First-principles data

When Sn3SeTe2 [I4/mmm] is calculated with WC (remark: without LO-TO splitting), the highest zone-center phonon frequency is 106 cm-1.

When Fe5In [Cmmm] is calculated with MACE-MPA-0 (machine-learned potential) (remark: without LO-TO splitting), the highest zone-center phonon frequency is 280 cm-1.